Calculated properties

* Al2SbAs (I-42d): HSE06 with spin-orbit coupling where it matters, averaged at 300 K, over all directions average hole effective mass (HSE06) 0.51 m_0
* Cu2ZnSiTe2Se2 (C2): HSE06 with spin-orbit coupling where it matters, averaged at 300 K, over all directions average hole effective mass (HSE06) 0.50 m_0
* AgIn2SbTe2 (I-4m2): HSE06 with spin-orbit coupling where it matters, averaged at 300 K, over all directions average hole effective mass (HSE06) 0.42 m_0
* Cu2Al2TeSe3 (C2): HSE06 with spin-orbit coupling where it matters, averaged at 300 K, over all directions average hole effective mass (HSE06) 0.73 m_0
* Ag2Ga2Te3Se (C2): HSE06 with spin-orbit coupling where it matters, averaged at 300 K, over all directions average hole effective mass (HSE06) 0.39 m_0
* BaYAgSe3 (Cmcm): HSE06 with spin-orbit coupling where it matters, averaged at 300 K, over all directions average hole effective mass (HSE06) 0.59 m_0
* CuGa2AsTe2 (I-4m2): HSE06 with spin-orbit coupling where it matters, averaged at 300 K, over all directions average hole effective mass (HSE06) 0.36 m_0
* CuGeAsSe (Pca21), carriers: holes: HSE06 with spin-orbit coupling where it matters, averaged at 300 K, over all directions average hole effective mass (HSE06) 0.42 m_0
* kesterite Cu2MgSnSe4: HSE06 with spin-orbit coupling where it matters, averaged at 300 K, over all directions average hole effective mass (HSE06) 0.79 m_0
* Ag3GeP7 (P21/m): HSE06 with spin-orbit coupling where it matters, averaged at 300 K, over all directions average hole effective mass (HSE06) 0.59 m_0
* Ca3MgTe4 (Cmmm), carriers: holes: HSE06 with spin-orbit coupling where it matters, averaged at 300 K, over all directions average hole effective mass (HSE06) 0.54 m_0
* chalcopyrite ZnSiAs2: HSE06 with spin-orbit coupling where it matters, averaged at 300 K, over all directions average hole effective mass (HSE06) 0.36 m_0
* Hg3TeS2 (C2), carriers: holes: HSE06 with spin-orbit coupling where it matters, averaged at 300 K, over all directions average hole effective mass (HSE06) 0.66 m_0
* Cd2Si2AsP3 (C2): HSE06 with spin-orbit coupling where it matters, averaged at 300 K, over all directions average hole effective mass (HSE06) 0.38 m_0
* MgHg2CdS4 (I-42m): HSE06 with spin-orbit coupling where it matters, averaged at 300 K, over all directions average hole effective mass (HSE06) 0.97 m_0
* HgCd2Te3 (Cc): HSE06 with spin-orbit coupling where it matters, averaged at 300 K, over all directions average hole effective mass (HSE06) 0.48 m_0